At the HSE level, tetragonal PbTiO3 (P4mm) (under biaxial strain of +1.6% in the (001) plane) shows a theoretical band gap of 2.9 eV.
At the WC level, L12 NbIr3 shows a theoretical band gap of 0.0 eV.